DFT results

ωB97M-V/SMD//B3LYP-D4 with no outer waters run on Al(C6H15NO3)(H2O)5³⁺ (aq), octahedral, singlet, ligand bound by 1 alcohol O, protonated at alcohol O ×2 and amine N; ligand, in any protonation state: triethanolamine finished: IAO charge on Al = 1.50 e, intrinsic atomic orbital charge on the triethanolamine ligand = 0.57 e, mean IAO partial charge on the H₂O ligands = 0.18 e, intrinsic atomic orbital (IAO) charge of the most positive hydrogen = 0.452 e